First-principles data

GFN1-xTB (tight binding) predicts that cubic CoSi (cobalt monosilicide) in No. 225 has an energy relative to the P213 structure of 138.5 meV/atom.